DFT results

CsSmSiS4 [P2_12_12_1, No. 19], at 300 kelvin by r2SCAN+rVV10 → frequency at which the normalised accumulated lattice thermal conductivity for 100 nm crystallites reaches 50% 42 cm-1, frequency at which the normalised accumulated lattice thermal conductivity for 100 nm crystallites reaches 90% 155 cm-1
cubic barium stannate [Pm-3m, No. 221], at 600 kelvin by r2SCAN meta-GGA → lattice thermal conductivity 4.0 W/m-K, monoisotopic lattice thermal conductivity 4.1 W/m-K, lattice contribution to the thermal conductivity with 100 nm grains 3.4 W/m-K, phononic thermal diffusivity 1.5 mm²/s, constant-volume heat capacity 2.78 MJ/(m³ K), mode-heat-capacity-weighted average anharmonic linewidth as a percentage of frequency 5.5
Cu2In2Te3S [C2], electrons by HSE06 + spin-orbit coupling → peak thermoelectric power factor per relaxation time at room temperature 3.6 ×10¹⁰ W/(m K² s), peak thermoelectric power factor per relaxation time at 600 K 12 ×10¹⁰ W/(m K² s), peak thermoelectric power factor per relaxation time at 900 K 24 ×10¹⁰ W/(m K² s)
MgCd3O4 [P-43m, No. 215] by r2SCAN meta-GGA → vibrational free energy F_vib at T = 50 K 54 meV per atom, vibrational free energy F_vib at T = 100 K 50 meV per atom, vibrational free energy F_vib at T = 200 K 36 meV per atom, vibrational free energy F_vib at T = 298 K 14 meV per atom, vibrational free energy F_vib at T = 600 K -92 meV per atom, vibrational free energy F_vib at T = 1000 K -290 meV per atom
sodium germanate [Cmc2_1, No. 36] by r2SCAN meta-GGA → static dielectric constant 5.7
Mn3Cr2Si3O12 [Ia-3d, No. 230], at 300 kelvin by r2SCAN+U → cutoff frequency for 50% of the phonon heat transport 66 cm-1, cutoff frequency for 90% of the phonon heat transport 343 cm-1
BaAg2MgV2O8 [P-3, No. 147], mobile holes (h⁺) by r2SCAN + spin-orbit coupling → thermopower S with 1e+18 carriers/cm³ at 900 K 866 uV/K, thermopower S with 1e+19 carriers/cm³ at 900 K 668 uV/K, thermopower S with 1e+20 carriers/cm³ at 900 K 470 uV/K, thermopower S with 1e+21 carriers/cm³ at 900 K 270 uV/K
Sr2AgCuSe2F2 [P-4m2, No. 115] by r2SCAN + spin-orbit coupling → n_i at 900 K 8.3e+15 per cm³
CaSi(PO4)2 [C2/m, No. 12] by r2SCAN meta-GGA → Δa/a_0 in percent at a ΔV/V_0 of 1% 0.39, Δb/b (%) per 1% ΔV/V 0.10, percent c-axis strain at 1% volumetric strain 0.50
MgCr2Te4 [Fd-3m, No. 227], at 300 kelvin by r2SCAN+rVV10 → percentage ratio of third-order to harmonic forces under classical thermal sampling 18, 100 × τ_4ph⁻¹/τ_total⁻¹ for heat-carrying modes 7, percentage contribution of tunneling to thermal conductivity 2
CrRhBr6 [C2], at 600 K by r2SCAN+U+rVV10 → median speed of the phonons responsible for heat conduction along the hardest heat-flow direction 1.1 km/s, τ_median of heat carriers along the axis of smallest κ 13 ps
magnesium thiogallate [R-3m, No. 166] by r2SCAN+rVV10 → vibrational free energy F_vib at T = 50 K 44 meV per atom, vibrational free energy F_vib at T = 100 K 41 meV per atom, vibrational free energy F_vib at T = 200 K 27 meV per atom, vibrational free energy F_vib at T = 298 K 4 meV per atom, vibrational free energy F_vib at T = 600 K -107 meV per atom, vibrational free energy F_vib at T = 1000 K -313 meV per atom
Sn3SeS3 [P2_1/m, No. 11] by HSE06 + spin-orbit coupling → thermoelectric power of the undoped crystal along its least conducting principal axis at room temperature -443 uV/K, thermoelectric power of the undoped crystal along its least conducting principal axis at 600 K -395 uV/K, thermoelectric power of the undoped crystal along its least conducting principal axis at 900 K -386 uV/K
HfTiS4 [P2/m, No. 10] by r2SCAN+rVV10 (remark: without LO-TO splitting) → maximum zone-center phonon frequency (no LO-TO splitting) 350 cm-1
Ba2Zn2AsPO [Cm, No. 8], at 300 kelvin by r2SCAN meta-GGA → percentage ratio of third-order to harmonic forces under classical thermal sampling 23, 100 × τ_4ph⁻¹/τ_total⁻¹ for heat-carrying modes 7, percentage contribution of tunneling to thermal conductivity 5
BiTe2 [C2/m, No. 12] by HSE06 + spin-orbit coupling → σ/τ in the direction of maximum conductivity at zero doping and T = 300 K 0.13 ×10¹⁸ per Ω m s, σ/τ in the direction of maximum conductivity at zero doping and T = 600 K 1.4 ×10¹⁸ per Ω m s, σ/τ in the direction of maximum conductivity at zero doping and T = 900 K 4.2 ×10¹⁸ per Ω m s, electrical conductivity divided by relaxation time (undoped, second-best conducting axis, 300 K) 0.060 ×10¹⁸ per Ω m s, electrical conductivity divided by relaxation time (undoped, second-best conducting axis, 600 K) 0.76 ×10¹⁸ per Ω m s, electrical conductivity divided by relaxation time (undoped, second-best conducting axis, 900 K) 2.7 ×10¹⁸ per Ω m s